Computed values

[r2SCAN meta-GGA] Ta₂VSi [I4̄2m, tetragonal]: crystallographic density Dx = 11.64 g/cm³, energy of cohesion = 6.70 eV atom⁻¹, DOS(EF) = 0.30 per eV per atom